Calculated properties

Crystal & Space group & Method & Result \\
\hline
ZnAu$_{4}$Ca$_{2}$Si$_{3}$ & P-4m2, No. 115 & r2SCAN & modulus of the zinc nuclear quadrupole coupling e²Qq/h 1.15 MHz; max. NQR freq. (Zn) 0.346 MHz \\
CdAgRb$_{2}$F$_{6}$ & I4/mmm, No. 139 & r2SCAN & V/N 17.2 Å3/atom \\